ZrNbP [#139] by PET-OMat-S (machine-learned potential) (remark: without LO-TO splitting) => top zone-centre optical mode 329 cm⁻¹
LaCuZn2 [R3m] by MACE-MPA-0 (machine-learned potential) (remark: without LO-TO splitting) => top zone-centre optical mode 182 cm⁻¹
CdHgSeTe [#25] by r²SCAN (remark: without LO-TO splitting) => top zone-centre optical mode 168 cm⁻¹
PdNi2InSb [P3m1] by HSE06 (remark: without LO-TO splitting) => top zone-centre optical mode 272 cm⁻¹
TaFeIr2 [#119], in the CrFeIr2 lattice by PET-OMat-S (machine-learned potential) (remark: without LO-TO splitting) => top zone-centre optical mode 265 cm⁻¹
Sb3AsO4F4 [P1] by rVV10 (remark: without LO-TO splitting) => top zone-centre optical mode 678 cm⁻¹
In2Ga2As3Sb [P3m1], at 1 GPa by GFN1-xTB (tight binding) (remark: without LO-TO splitting) => top zone-centre optical mode 255 cm⁻¹
LiAgS [#216] by HSE06 (remark: without LO-TO splitting) => top zone-centre optical mode 254 cm⁻¹
Ba6SrCa2Zn3 [#35], +3% biaxial (001) strain at constant perpendicular cell length by PET-MAD-S 1.6 (machine-learned potential) (remark: without LO-TO splitting) => top zone-centre optical mode 130 cm⁻¹
Ca2Os2Ge2C [#12], under +2.4% shear between [010] and [001] by PET-OMAD-S (machine-learned potential) (remark: without LO-TO splitting) => top zone-centre optical mode 933 cm⁻¹
In2Ga2PSb3 [#156] by PBEsol (remark: without LO-TO splitting) => top zone-centre optical mode 305 cm⁻¹
MoAlB4 [P6/mmm], -1.6% uniaxial strain along [1-100] by PET-OMat-S (machine-learned potential) (remark: without LO-TO splitting) => top zone-centre optical mode 991 cm⁻¹